Calculated properties

With PBEsol, we obtain for BaLi2Si [P63/mmc] an E_form of -0.26 eV per atom. With PBEsol, we obtain for TiBi2Sb [Cmc21] an E_form of -0.15 eV per atom.